First-principles data

DFT-r2SCAN run on SrPdCuGa [R3m] finished: average QTAIM charge of Sr = 1.38 e, average QTAIM charge of Pd = -1.03 e, average QTAIM charge of Cu = -0.36 e, average QTAIM charge of Ga = 0.01 e